Simulation summary

## monoclinic SrAsH (space group P2₁/m, No. 11)
PBEsol0+SOC results
ΘD (elastic): 282.9 K

## Ta2IrCo5 (space group Amm2)
PBEsol results
ΘD (elastic): 451.9 K